| crystal | space group | theory | lowest optical phonon at the zone centre (negative if imaginary) [cm⁻¹] |
|---|---|---|---|
| BaAuP | I-4m2 | PET-OMat-S (machine-learned potential) | 35.15 |